Formula  Symmetry  Theory  Energy of mixing from ZrCo5 and ZrFe5 in the F-43m structure [meV/atom]  Poisson's ratio (Hill average)  Longitudinal speed of sound in a polycrystal [km/s]  Transverse speed of sound in a polycrystal [km/s]  Elastic Debye temperature [K]
rhombohedral CoFe₄Zr  R3m, rhombohedral  PBEsol  -5.207  0.305  5.857  3.105  443.9